DFT results

Calculations on an O atom occupying a S lattice site (O_{S}) in orthorhombic AsS (arsenic monosulfide) (space group Pbcn, orthorhombic) (Wyckoff 8d, x = 0.11, y = 0.39, z = 0.54, optimal growth conditions for forming this defect) with r²SCAN+rVV10 with HSE06 band edges yield a ΔHf (EF = E_VBM + Eg/2) of 0.34 eV.